Relaxed structures from a DFT study of a free-standing 2.88 nm thick (101) film of Al3Ti (I4/mmm); D022 structure, 33 atomic layers, both faces Al-terminated and cut 0.87 Å above the next Al layer

They can include metastable forms, forms that only their symmetry keeps from distorting, and reference structures, such as a clean host or a free molecule. Many lattices were held, and may come from another functional.

A film (25 Al and 8 Ti atoms), relaxed in PBEsol:
33
Lattice="3.8223 0 0 1.9111 4.6853 0 0 0 42.9" pbc="T T F"
Al 1.911 2.619 7.646
Al 3.822 4.328 8.351
Ti 3.822 1.499 9.213
Al 1.911 3.474 10.148
Al 1.911 0.745 10.982
Al 3.822 2.672 11.86
Ti 1.911 4.634 12.723
Al 1.911 1.901 13.606
Al 3.822 3.861 14.471
Al 3.822 1.129 15.345
Ti 1.911 3.086 16.211
Al 1.911 0.361 17.088
Al 3.822 2.317 17.96
Al 1.911 4.274 18.833
Ti 1.911 1.544 19.703
Al 3.822 3.502 20.577
Al 3.822 0.772 21.45
Al 1.911 2.727 22.323
Ti 3.822 4.685 23.197
Al 3.822 1.955 24.067
Al 1.911 3.912 24.94
Al 1.911 1.183 25.812
Ti 3.822 3.142 26.689
Al 3.822 0.414 27.555
Al 1.911 2.367 28.429
Al 3.822 4.327 29.294
Ti 3.822 1.594 30.177
Al 1.911 3.556 31.04
Al 1.911 0.798 31.918
Al 3.822 2.754 32.752
Ti 3.822 0.044 33.687
Al 1.911 1.901 34.549
Al 3.822 3.609 35.254

A film (25 Al and 8 Ti atoms), relaxed in r2SCAN:
33
Lattice="3.8223 0 0 1.9111 4.6853 0 0 0 42.9" pbc="T T F"
Al 1.911 2.68 7.644
Al 3.822 4.337 8.36
Ti 3.822 1.513 9.2
Al 1.911 3.48 10.153
Al 1.911 0.753 10.981
Al 3.822 2.677 11.861
Ti 1.911 4.638 12.727
Al 1.911 1.904 13.607
Al 3.822 3.864 14.475
Al 3.822 1.13 15.347
Ti 1.911 3.085 16.215
Al 1.911 0.357 17.09
Al 3.822 2.313 17.961
Al 1.911 4.27 18.834
Ti 1.911 1.542 19.705
Al 3.822 3.5 20.577
Al 3.822 0.772 21.45
Al 1.911 2.728 22.323
Ti 1.911 0.001 23.195
Al 3.822 1.959 24.066
Al 1.911 3.916 24.939
Al 1.911 1.186 25.81
Ti 3.822 3.143 26.685
Al 3.822 0.413 27.553
Al 1.911 2.364 28.425
Al 3.822 4.324 29.293
Ti 3.822 1.59 30.173
Al 1.911 3.551 31.039
Al 1.911 0.79 31.919
Al 3.822 2.748 32.747
Ti 3.822 0.031 33.7
Al 1.911 1.891 34.54
Al 3.822 3.549 35.256
